Task: estimate the r2SCAN meta-GGA result for the (110) TaO2 surface [I4_1/a] (3.4 Å thick layer).
Answer: vacuum work function 5.4 eV

Q: What does DFT-LDA give for the (110) Ga3Ru2Ca surface [Cmcm] (18.1 Å thick layer)?
A: The vacuum work function is 3.7 eV.

Q: What does MS-B86bl give for a (111) slab of In3Yb (thickness ~8 Å, Pb replacing the outermost In atoms) (remark: doubtful)?
A: The vacuum work function is 3.6 eV.

Q: What does HSE06 hybrid DFT give for the (100) Au2RhY surface [I-4m2] (12.5 Å thick layer)?
A: The vacuum work function is 3.8 eV.

Task: estimate the r2SCAN-L result for the (100) Nb3Si2 surface [P4/mbm] (13.4 Å thick layer).
Answer: vacuum work function 4.2 eV

Q: What does r2SCAN+rVV10 give for the (110) PdCoLaSb2 surface [P4/nmm] (9.0 Å thick layer)?
A: The vacuum work function is 4.2 eV.

Task: estimate the SOGGA result for a (11-20) slab of CuSrBaGe (thickness ≈ 9 Å, indices referred to the ordered cell, Li substituted for the outermost Ba).
Answer: vacuum work function 3.0 eV

Task: estimate the TASK result for the (110) Ag2Pt3 surface [I4/mmm] (5.9 Å thick layer).
Answer: vacuum work function 4.7 eV